Simulation summary

| formula | system | functional | remark | Wiberg bond index of the Ge–O bond to the leaving group | IAO charge on the central Ge atom [e] | q_IAO(leaving O) [e] | Ge-F Wiberg bond order (forming bond) |
|---|---|---|---|---|---|---|---|
| first transition state in the aqueous cleavage of the Ge-O bond of GeH(GeH3)2-OH (a cluster model of germanium) by HF with H3O⁺ | 3 further explicit waters, etchant at 1 mol/L, its parts already together, associative path; at this point: Ge-F forms and H transfer | ωB97M-V/SMD//B3LYP-D4 | a structure keeps a stray imaginary mode | 0.41 | 0.53 | -0.70 | 0.21 |